{"formula": "orthorhombic Ir1 Mo2 Rh1", "sg": "Cmmm", "xc": "SCAN", "ΔE_f [eV/atom]": -0.31}
{"formula": "cubic Al1 Cu1 Pt1 Ru1", "sg": "F-43m", "xc": "DFT-r2SCAN", "ΔE_f [eV/atom]": -0.44}
{"formula": "trigonal C1 N2 O2 Y2", "sg": "P-3m1", "xc": "DFT-r2SCAN", "ΔE_f [eV/atom]": -2.43}
{"formula": "hexagonal Mo2 S8 Ti1 W1", "sg": "P-6m2", "xc": "HSE06+D3(BJ)", "ΔE_f [eV/atom]": -1.14}